| compound | space group | method | average distance from Rh to its 14 nearest neighbors [angstrom] |
|---|---|---|---|
| RuCo2NiRh2Al6 | Pmm2 | DFT (r2SCAN) | 2.704 |